clean, distorted cubic TaN(100) surface, surface Ta atom (bonded to 5 N, and to Si of the adsorbate; 0.5 Å below the adsorbate-free surface's top heavy atom; one of 2 alike) beside reacted Si2H6 (split into 2 × SiH3 (on Ta)), adsorbed at an areal density of 0.65/nm² | PBEsol ΔSCF on r²SCAN+rVV10 geometries (remark: its lab check passed, but had no case like this; the thin slab distorts; the surface is metastable, as it has a lower form; the slab is probably too thin, so it may be 0.4 eV off; its calibration, in a metal, may not carry over; other products may be lower) | core-level Ta 4f7/2 binding energy (from the Fermi level, calibrated to one measured line) 23.43 eV